compound & symmetry & system & theory & remark & core-level Mo 3d binding-energy shift (relative to the perfect crystal) [eV] & initial-state part of the Mo 3d shift (relative to the perfect crystal) [eV] & final-state (screening) part of the Mo 3d shift (relative to the perfect crystal) [eV] \\
\hline
2H-molybdenum disulphide & P6_3/mmc, hexagonal & complex of S-site O and S-site N, 2H polytype, at the measured lattice, charge -1, atom: Mo with 1 N at 2.02 Å, 1 O at 2.08 Å and 4 S at 2.41 to 2.42 Å, 2.0 Å from the defect & r²SCAN ΔSCF & such values missed their lab check, which had only other elements & -0.20 & -0.24 & 0.04 \\